Simulation summary

Formula	Space group	System	expt.	Functional	Remark	Result
(11-20) CuPt-ordered AlGaAs2 surface	-	6.0 Å slab	-	PBE	-	electron affinity 4.9 eV
Mn2Mg2N	P4/mmm, tetragonal	neutral Va_{Mg}, 30 atoms per supercell	-	PBE	not the ground state; doubtful	density of electronic states g(E) within roughly 0.4 eV on either side of the Fermi level 0.680 states/eV per atom; spin polarization near the Fermi level -15.94 %; net magnetic moment of the simulation cell (spin only) 19.04 μB; largest local spin magnetic moment μ_spin 3.739 μB
(001) face-centered cubic metallic lead surface	-	9.8 Å slab	-	PW91	-	density of electronic states g(E) within roughly 0.2 eV on either side of the Fermi level 0.442 states/eV per atom
MgZn3Si4O12	C2	-	-	PBEsol	-	average distance from Zn to its 4 nearest neighbors 1.937 Å; average distance from Mg to its 4 nearest neighbors 1.934 Å
SnGeSi2O8	Imm2, orthorhombic	-	-	r2SCAN	-	volume per atom 9 Å^3/atom
GaIn3TeSe3	Cm, monoclinic	two-dimensional (2D) nanosheet, layer number N = 1	-	PBE+D3(BJ)	-	cleaving energy 0.3 J m⁻²
(010) GeSi7 surface	Cmm2, orthorhombic	d_slab = 9.5 Å, hydrogen termination	-	GLLB-SC	-	calculated band gap Eg 1.3 eV
Al3CuAg	P3m1, trigonal	-	-	PBEsol	-	bulk modulus B0 101 GPa
half-Heusler NiScSb	-	Ag_{Ni}, dopant: Ag, 25%	-	r2SCAN	-	calculated HOMO-LUMO energy gap ΔEHL 0.000 eV
(010) NiPtSi2 surface	Pmc2_1, orthorhombic	11.7 Å slab	-	PBE	-	mean nearest-neighbour distance 2.336 Å; height difference between the highest and lowest nuclei in the film 10.42 Å; shortest nearest-neighbor distance 2.287 Å
NbZr2CN2	Imm2, orthorhombic	-	-	r2SCAN	-	density of electronic states g(E) within roughly 0.4 eV on either side of the Fermi level 0.327 states/eV per atom
VNbTaCN2	Pm, monoclinic	-	-	PBE	doubtful: it includes the strain energy of another functional's geometry	formation enthalpy -0.7 eV per atom
(100) Co3LiNa2O6 surface	C2/m, monoclinic	12.6 Å slab	-	PBE	-	ionisation energy 3.1 eV
MgAl2H8 (magnesium tetrahydroaluminate)	P-3m1, trigonal	-	-	LDA	-	volume per atom 11 Å^3/atom
MgZn3O4	P3m1	(11-20) surface, 8.1 Å film	-	vdW-DF	doubtful: it includes the strain energy of another functional's geometry	specific surface energy 1.3 J m⁻²
Ga (elemental gallium)	Cmce, orthorhombic	(001) slab, 11.2 Å slab	Ga (Cmce): mean surface energy 0.77 J/m² (293 K)	PBEsol	-	specific surface energy 0.7 J m⁻²